Task: estimate the spin-polarised G₀W₀@r2SCAN+U result for In3VO6 (space group R-3) (start: r²SCAN+U).
Answer: r²SCAN+U-based G₀W₀ offset of the lowest unoccupied d level above the conduction band edge 1.34 eV